Computed values

*CNH<sub>2</sub> → *CNH + *H over Mo(111) was studied in harmonic transition-state theory on optB88-vdW//rev-vdW-DF2 (remark: the same calculation in rev-vdW-DF2 missed its lab check on barriers), where its log10 of the forward rate constant in s⁻¹ (200 °C) equals 5.7, its log10 of the forward rate constant in s⁻¹ (300 °C) equals 7.1, its log10 of the forward rate constant in s⁻¹ (400 °C) equals 8.1 and its log10 of the backward rate constant in s⁻¹ (300 °C, per site at unit coverages) equals 1.4.
Within harmonic transition-state theory on RPBE//rev-vdW-DF2, the reaction CH3C(CH2)C(CH3)CH3* → dmbd* + H* on Ru(10-15) (dmbd: 2,3-dimethylbutadiene) is found to have a log10 of the forward rate constant in s⁻¹ (200 °C) of 12.9, a log10 of the forward rate constant in s⁻¹ (300 °C) of 12.9, a log10 of the forward rate constant in s⁻¹ (400 °C) of 13.0 and a log10 of the backward rate constant in s⁻¹ (300 °C, per site at unit coverages) of 7.0.
Within harmonic transition-state theory on RPBE//rev-vdW-DF2, the reaction CCHCC* → CHC* + C2* on Ir(211) is found to have a log10 of the forward rate constant in s⁻¹ (200 °C) of 4.3, a log10 of the forward rate constant in s⁻¹ (300 °C) of 6.0, a log10 of the forward rate constant in s⁻¹ (400 °C) of 7.1 and a log10 of the backward rate constant in s⁻¹ (300 °C, per site at unit coverages) of -2.2.
decomposition of adsorbed Rh(PF<sub>3</sub>)<sub>2</sub> to adsorbed Rh(PF<sub>3</sub>) and adsorbed PF<sub>3</sub> on the Rh(111) surface was studied in harmonic transition-state theory on optB88-vdW//rev-vdW-DF2 (remark: the same calculation in rev-vdW-DF2 missed its lab check on barriers; an earlier saddle may be higher), where its log10 of the forward rate constant in s⁻¹ (200 °C) equals 12.0, its log10 of the forward rate constant in s⁻¹ (300 °C) equals 12.1, its log10 of the forward rate constant in s⁻¹ (400 °C) equals 12.1 and its log10 of the backward rate constant in s⁻¹ (300 °C, per site at unit coverages) equals 11.7.